When La3MoO6 (R-3) is calculated with Meep, on r²SCAN+U with the gap of HSE06, the wire-grid polarisation extinction ratio for 248 nm light is 5.6 dB and the 248 nm transmittance as a wire-grid polarizer is 82 %.
We ran Meep, on r²SCAN+D4 on anti-CdI2-type tantalum hemicarbide and found that its wire-grid polarisation extinction ratio for 248 nm light is 36.8 dB and its 248 nm transmittance as a wire-grid polarizer is 43 %.
We ran Meep, on r²SCAN+U with the gap of HSE06 on CoTi$_{2}$O$_{10}$P$_{2}$ (No. 14) and found that its wire-grid polarisation extinction ratio for 248 nm light is 9.6 dB and its 248 nm transmittance as a wire-grid polarizer is 71 %.
We ran Meep, on r²SCAN with the gap of HSE06 on barium indium niobate (No. 225) and found that its wire-grid polarisation extinction ratio for 248 nm light is 0.3 dB and its 248 nm transmittance as a wire-grid polarizer is 100 %.
When VSbO$_{5}$ (No. 15) is calculated with Meep, on r²SCAN+U with the gap of HSE06, the wire-grid polarisation extinction ratio for 248 nm light is 14.5 dB and the 248 nm transmittance as a wire-grid polarizer is 61 %.
We ran Meep, on r²SCAN with the gap of HSE06 on MgZn3O4 (Cm) and found that its wire-grid polarisation extinction ratio for 248 nm light is 4.6 dB and its 248 nm transmittance as a wire-grid polarizer is 77 %.
When WScO$_{4}$ (No. 13) is calculated with Meep, on r²SCAN+U with the gap of HSE06, the wire-grid polarisation extinction ratio for 248 nm light is 21.6 dB and the 248 nm transmittance as a wire-grid polarizer is 49 %.
We ran Meep, on r²SCAN+U with the gap of HSE06 on V$_{3}$Mg$_{2}$O$_{8}$ (No. 12) and found that its wire-grid polarisation extinction ratio for 248 nm light is 20.2 dB and its 248 nm transmittance as a wire-grid polarizer is 53 %.
When ZrY$_{3}$N$_{4}$ (No. 65) is calculated with Meep, on r²SCAN, the wire-grid polarisation extinction ratio for 248 nm light is 17.3 dB and the 248 nm transmittance as a wire-grid polarizer is 57 %.
When WLuO$_{4}$ (No. 13) is calculated with Meep, on r²SCAN+U with the gap of HSE06, the wire-grid polarisation extinction ratio for 248 nm light is 14.3 dB and the 248 nm transmittance as a wire-grid polarizer is 61 %.
When V6MnGe (Pm-3) is calculated with Meep, on r²SCAN, the wire-grid polarisation extinction ratio for 248 nm light is 28.8 dB and the 248 nm transmittance as a wire-grid polarizer is 53 %.
We ran Meep, on r²SCAN+U with the gap of HSE06 on W$_{2}$CuGdO$_{8}$ (No. 2) and found that its wire-grid polarisation extinction ratio for 248 nm light is 3.1 dB and its 248 nm transmittance as a wire-grid polarizer is 88 %.
We ran Meep, on r²SCAN on Zn$_{3}$Ni$_{2}$Si (No. 227) and found that its wire-grid polarisation extinction ratio for 248 nm light is 26.9 dB and its 248 nm transmittance as a wire-grid polarizer is 49 %.
We ran Meep, on r²SCAN on In$_{17}$Tl$_{2}$ (No. 166) and found that its wire-grid polarisation extinction ratio for 248 nm light is 12.2 dB and its 248 nm transmittance as a wire-grid polarizer is 45 %.
We ran Meep, on r²SCAN on Co (Fm-3m) and found that its wire-grid polarisation extinction ratio for 248 nm light is 16.2 dB and its 248 nm transmittance as a wire-grid polarizer is 45 %.
When MnFe2O4 (Imma) is calculated with Meep, on r²SCAN+U with the gap of HSE06, the wire-grid polarisation extinction ratio for 248 nm light is 24.0 dB and the 248 nm transmittance as a wire-grid polarizer is 50 %.
When Bi$_{3}$OSe$_{3}$ (No. 176) is calculated with Meep, on r²SCAN, the wire-grid polarisation extinction ratio for 248 nm light is 17.4 dB and the 248 nm transmittance as a wire-grid polarizer is 46 %.
When CoSr$_{2}$O$_{3}$ (No. 71) is calculated with Meep, on r²SCAN, the wire-grid polarisation extinction ratio for 248 nm light is 10.7 dB and the 248 nm transmittance as a wire-grid polarizer is 60 %.
We ran Meep, on PBEsol on BiHg$_{2}$La (No. 123) (gap: HSE06, wavelength: 248, period: 100, width: 30, height: 150) and found that its wire-grid polarisation extinction ratio for 248 nm light is 21.4 dB and its 248 nm transmittance as a wire-grid polarizer is 46 %.
When Nb$_{4}$CN$_{3}$ (No. 166) is calculated with Meep, on r²SCAN, the wire-grid polarisation extinction ratio for 248 nm light is 50.0 dB and the 248 nm transmittance as a wire-grid polarizer is 42 %.
We ran Meep, on r²SCAN on RuGaO$_{4}$ (No. 65) and found that its wire-grid polarisation extinction ratio for 248 nm light is 25.4 dB and its 248 nm transmittance as a wire-grid polarizer is 49 %.
We ran Meep, on r²SCAN+D4 on Sb$_{4}$Te$_{2}$Se (No. 166) and found that its wire-grid polarisation extinction ratio for 248 nm light is 15.6 dB and its 248 nm transmittance as a wire-grid polarizer is 45 %.
We ran Meep, on r²SCAN on YAg3O4 (Pm-3n) and found that its wire-grid polarisation extinction ratio for 248 nm light is 24.6 dB and its 248 nm transmittance as a wire-grid polarizer is 47 %.
We ran Meep, on r²SCAN on Bi$_{2}$SrKO$_{6}$ (No. 121) and found that its wire-grid polarisation extinction ratio for 248 nm light is 15.0 dB and its 248 nm transmittance as a wire-grid polarizer is 53 %.